Within r2SCAN, a Cu(Ni) center (3-fold site) in monoclinic Ge4 Nb1 Ni3 Ti4 [Pm] (1 in every 6 substituted) is found to have a substitution energy of 0.52 eV.